## MoCrTi2C4 (space group P-1, no. 2), neutral antisite Ti on the Cr sublattice, supercell of 32 atoms
PBEsol+DMFT results
largest lasting moment of a d shell in the paramagnet: 0.920 μB
largest instantaneous moment of a d shell: 2.104 μB

## Cd2OS (space group Pnma, no. 62), substitutional Zn impurity at the Cd site (4-fold site), 1 in every 16 substituted
DFT-LDA results
remark: doubtful: it includes the strain energy of another functional's geometry
substitution energy: -0.84 eV

## ordered In0.5Ga0.5Se (space group P4/mmm, no. 123)
r2SCAN meta-GGA results
bulk modulus: 60 GPa

## ordered GaP0.75Sb0.25 (space group Amm2, no. 38), substitutional Ge impurity at the P site (site 1 of 2), dopant: Ge, 8.33%
r2SCAN meta-GGA results
theoretical widest gap near the Fermi level: 0.331 eV
theoretical gap between filled and empty levels: 0.000 eV

## Pb3SSeTe (space group C2/m, no. 12)
HISS results
theoretical band gap: 0.86 eV

## In3Co3Ni4 (space group P2/m, no. 10)
DFT (PBEsol) results
formation energy: 0.24 eV per atom

## InGaS2 (space group C2/c)
MGGAC results
theoretical smallest direct gap: 1.252 eV

## MnAg3Se4 (space group I-42m), Mo substituting for Mn, 1 in 4
r2SCAN meta-GGA results
density of states within about 0.4 eV of the Fermi level: 0.489 states/eV per atom
spin polarisation near the Fermi level: 42.78 %
net spin moment of the cell: 7.201 μB
largest spin moment on one atom: 3.622 μB